Calculated properties

According to r2SCAN+rVV10, the reaction [C8H17S]* + MoCl5 → Cl* + [C8H17S]MoCl4* at a full inhibitor layer of 1-octanethiol (bound by OctSH → C8H17S* + ½ H2; 5.9 per nm²), less one molecule per cell, on clean Mo(110) surface (1.54 nm² cell) (remark: not checked against measurements; the reference layer relaxed to a lower form) has an adsorbed-product state energy with respect to the isolated reactants of -3.93 eV and a net reaction energy with reactants and products at infinite separation of 1.27 eV.
According to DFT (r2SCAN), a nitrogen monovacancy neighboring sulfur at the nitrogen position in wurtzite GaN (charge 0, atom: Ga with 2 N at 1.96 to 1.97 Å, 1 S at 2.40 Å and 1 Ga at 2.47 Å, 1.7 Å from the defect) has a ground-state q_Bader(Ga) of 0.94 e and a Δq_Bader(Ga) relative to the pristine bulk of -0.67 e.
At the RPBE//rev-vdW-DF2 level, loss of one Cl atom from adsorbed SiCl3I to the surface, forming SiCl2I* and Cl*, on Si-terminated Mo3Si(110) (remark: an adsorbed state has a lower form, perhaps behind a barrier; DFT didn't follow the whole path; the reactant is unbound in this method, so this means little) shows a forward barrier E_a,fwd, referenced to the adsorbed reactant of 0.30 eV.
At the LAK on r2SCAN geometries level, an O atom (bonded to 1 Ga and 2 Zn at 1.81 to 1.94 Å) in In-Ga-Zn oxide (amorphous, 1:3:6 metal atomic ratio) (defect-free, quenched sample 4) (remark: such values missed their lab check; a learned potential made the glass) shows a ¹⁷O QCC (C_Q) of 3.78 MHz.
At the DFT (r2SCAN) level, an O atom (bonded to 2 Ga and 1 Zn; to 3 Ga and 1 Zn without the defect; 2.10 Å from the defect) at an O vacancy (charge 0; the missing O was bonded to 1 In, 1 Ga and 2 Zn; nearest metals In at 1.9 Å, Zn at 2.0 Å, Zn at 2.2 Å, Ga at 2.3 Å and Zn at 3.6 Å) in amorphous InGaZnO4 of low density (5.53 g/cm³) (remark: not checked against measurements; a learned potential made the glass; with the core hole its sign may differ) shows an initial-state contribution to the O 1s binding energy shift from the average over O atoms in the defect-free film of -0.50 eV and an initial-state oxygen 1s core-electron binding energy minus that of the same atom without the defect of 0.14 eV.
According to r2SCAN+rVV10, a 4-layer-thick MoSe2 sheet with an AbA-BcB-CaC-AbA stacking arrangement (sites lettered from the bottom, anions in capitals, in an applied vertical field D/ε0, positive upward, atoms held fixed, steps are vacuum above minus below, without the applied field's own drop) (remark: not checked against measurements) has an electrostatic potential difference at 2 V/nm (above minus below, excluding the applied field's own drop) of 4321.5 mV.
At the optB88-vdW//rev-vdW-DF2 level, the reaction RhH(PF3)4* + H* → Rh(PF3)4* + H2* on Al/Rh-terminated RhAl(110) (remark: the same calculation in rev-vdW-DF2 missed its lab check; the barrier may be too low, as DFT didn't follow the whole path) shows a barrier height from the separately adsorbed reactants of 0.67 eV.
At the HSE06-D3(BJ)//r2SCAN+rVV10 level, the reaction O-H* + Mo(NtBu)2(NMe2)2 → O-Mo(NtBu)2(NMe2)* + HNMe2 (Mo(NtBu)2(NMe2)2 = bis(tert-butylimido)bis(dimethylamido)molybdenum) at a full inhibitor layer of acetylacetone (enol) (bound by Hacac + OH* → C5H7O2* + H2O; 3.6 per nm²) on amorphous Al2O3 surface with an OH density of 7.2 nm⁻² (1.11 nm² cell) (remark: not checked against measurements; a surface atom is drawn up, over an unknown barrier; an unconfirmed saddle; crowded by its periodic images; one patch of a glass that a learned potential made; the slab has a lower form) shows a surface reaction barrier starting from the adsorbed state of 1.91 eV.
At the r2SCAN+rVV10 level, wurtzite-structure AlN containing 16.7 at.% magnesium and 16.7 at.% titanium relative to total cations ((0001) film at -2% biaxial strain, one quasi-random Al32Mg8Ti8N48 cell, single domain) (remark: this method missed its lab check) shows an out-of-plane d33,f of a substrate-clamped film of 4.19 pm/V.
According to DFT (r2SCAN), Au2InGa2 (P6_3/mmc) (remark: not checked against measurements) has a Ga p-orbital share of the PDOS at E_F of 45 %.
According to HSE06-D3(BJ)//r2SCAN+rVV10, the etch step (*N)3Si(NH2) + HF(g) → (*N)3SiF + NH3(g) (HF replacing NH2, with a neighbouring group of the surface as the proton's relay) on amorphous Si3N4 with 4.3 NH2 and 4.3 NH per nm² (at the Si that starts bonded to N at 1.73, N at 1.73, N at 1.79 and N at 1.79 Å, whose 1.73 Å bond breaks, 1.16 nm² cell) (remark: its edge-sharing tetrahedra may be unusually reactive; one patch of a glass that a learned potential made; one site of one small amorphous model; the surface is metastable, as it has a lower form) has a calculated thin-slab band gap including surface states after the reaction step and removal of any gaseous product of 4.73 eV, a position of the slab's highest occupied electronic level after the step and loss of any gaseous product (vacuum level set to zero) of -5.72 eV and a bottom of the slab's unoccupied states relative to vacuum at the end of the step, with any evolved gas removed of -0.99 eV.
According to B2GP-PLYP-D3(BJ)//ωB97X-D3(BJ), the gas-phase dissociative electron attachment e⁻ + Te(SiMe3)F → TeF + SiMe3⁻ (remark: not checked against measurements) has a thermochemical threshold at 0 K of 2.07 eV.
According to r2SCAN ΔSCF on r2SCAN+rVV10 geometries, a C atom (in C4H12N2Sn; bonded to 3 H and N; one of 4 alike) of reacted Sn(NMe2)4 (split into C4H12N2Sn (on W) and 2 × C2H6N (on W)) on clean W(110) surface (coverage 0.88 per nm²) (remark: its lab check passed, but had no case like this; other products may be lower; the hole is probably overscreened in this small cell; a charge-transfer final state, so the main line may lie higher) has a binding energy of the C 1s photoemission line (zero at the Fermi level, calibrated using one measured line) of 286.13 eV.
According to rev-vdW-DF2, AlH3Cl/Ru(0001) has an adsorbate net charge from Bader charge analysis of 0.25 e, an adsorption-induced work function shift Δφ for a surface area of 1.02 nm² per adsorbate of 0.36 eV and a top harmonic vibrational frequency of the adsorbed species of 1728 cm⁻¹.
According to DFT (r2SCAN), an In atom (bonded to 6 O; 2.74 Å from the defect) at interstitial H (charge +1; as a hydroxyl; nearest metals Ga at 2.5 Å, In at 2.7 Å, Ga at 2.9 Å, Ga at 3.2 Å and In at 3.2 Å) in amorphous indium gallium oxide with an atomic In:Ga ratio of 3:1 (remark: such values missed their lab check, which had only other elements; a learned potential made the glass) has a C_Q(¹¹⁵In) of -171 MHz and an asymmetry parameter of the nuclear quadrupole interaction of 0.54.
According to RPBE on rescaled r2SCAN geometries, a freestanding (11-20) thin film (t = 0.69 nm) of Os (P6_3/mmc) (5 atomic layers, 300 K, current along [0001]) (remark: not checked against measurements) has a Sharvin conductance per width G_Sh/W at a Fermi-level offset of -0.2 eV of 11.7 G₀/nm, a Sharvin conductance per width G_Sh/W at a Fermi-level offset of -0.1 eV of 12.1 G₀/nm, a Sharvin conductance per width G_Sh/W at a Fermi-level offset of +0.1 eV of 11.0 G₀/nm and a Sharvin conductance per width G_Sh/W at a Fermi-level offset of +0.2 eV of 11.5 G₀/nm.
According to DFT-PBEsol, an adsorbed Si atom on the mixed Si–Ta termination of C40-type TaSi2(11-20) (ideal cut, lowest-energy termination) (remark: the same calculation in r2SCAN missed its lab check on pure metals' adatoms; this ideal face wouldn't be stable in equilibrium) has a diffusion barrier E_m along [001] of 1.45 eV and an E_m (⊥ [001]) of 1.27 eV.
According to LDA on r2SCAN+rVV10 geometries, Al in place of Ti at the 180° domain wall on (100) in tetragonal PbTiO3 (with a and b clamped to SrTiO3, charge -1, defect at (0.5, 0.5, 0.5) of the non-polar parent's cell, one defect per 65 Å² of wall, wall moving held flat) (remark: not checked against measurements; may not be converged with the cell's length) has a barrier to domain-wall motion in the defect-free reference, same wall area of 0.360 eV.
At the DFT (r2SCAN) level, an H atom (of a hydroxyl; nearest O at 0.974 and 1.89 Å; its O has In at 2.17 Å (which has 5 O), In at 2.32 Å (6 O), In at 2.34 Å (6 O)) at interstitial H (charge +1; as a hydroxyl; nearest metals Zn at 2.4 Å, In at 2.4 Å, In at 2.7 Å, In at 2.8 Å and In at 3.0 Å) in In-Ga-Zn oxide (amorphous, 4:2:3 metal atomic ratio) (remark: such values missed their lab check, which had only other elements; a learned potential made the glass) shows a ²H quadrupole coupling C_Q (eQV_zz/h) of 0.264 MHz and an asymmetry parameter of the nuclear quadrupole interaction of 0.07.
According to B3LYP-D4/C-PCM, the second transition state in the aqueous cleavage of the Si-Si bond of Si(SiH3)(OH)2-SiH3 (a cluster model of silicon) by F⁻ (3 further explicit waters, etchant at 1 mol/L, associative path; at this point: Si-Si breaks) has an internuclear distance of the scissile Si–Si bond to the leaving group of 3.181 angstrom and an imaginary frequency (absolute value) of 73 cm⁻¹.
According to r2SCAN on an unrelaxed geometry taken from a crystal, gaseous Cu(C10H11O2)2 (C10H11O2 has SMILES CC(C)c1cccc([O-])c(=O)c1) (from the crystal with space group P21/c, 2 formula units per primitive cell) has an energy of the S = 3/2 state relative to the S = 1/2 state of 220 kJ/mol.
At the harmonic transition-state theory on optB88-vdW//rev-vdW-DF2 level, SiClF* → SiCl* + F* on the Si-terminated C54-TiSi2(111) surface (remark: the same calculation in rev-vdW-DF2 missed its lab check on barriers) shows a log10 of the forward rate coefficient in s⁻¹ at 200 °C of 3.7, a log10 of the forward rate coefficient in s⁻¹ at 300 °C of 5.2, a log10 of the forward rate coefficient in s⁻¹ at 400 °C of 6.4 and a base-10 logarithm of the per-site reverse rate constant in s⁻¹ at 300 °C and unit coverages of 8.7.
According to B3LYP-D4/C-PCM, the second intermediate in the aqueous cleavage of the Si-Si bond of Si(OH)-Si at a corner of a ten-atom cage cut from silicon and capped with H, as on a (111) face (a cluster model of silicon) by water (3 further explicit waters, in pure water, associative path; at this point: with the bond broken and a new group on the center) has an internuclear distance of the scissile Si–Si bond to the leaving group of 4.135 angstrom.
According to DFT (r2SCAN), an O atom (bonded to 2 In and 2 Zn; 3.99 Å from the defect) at interstitial H (charge +1; as a hydroxyl; nearest metals In at 2.6 Å, In at 2.7 Å, In at 2.7 Å, Zn at 2.9 Å and Ga at 3.0 Å) in In-Ga-Zn oxide (amorphous, 3:1:2 metal atomic ratio) (remark: not checked against measurements; a learned potential made the glass; the structure isn't a minimum in HSE06; without the cell's charged background, about 0.2 eV higher per unit of positive charge; with the core hole its sign may differ) has an initial-state contribution to the O 1s binding energy shift from the average over O atoms in the defect-free film of -0.10 eV and an initial-state oxygen 1s core-electron binding energy minus that of the same atom without the defect of -0.02 eV.